MACE-MPA-0 (machine-learned potential) run on Mo2AsP (space group Pmn21) finished: bulk modulus B = 210 GPa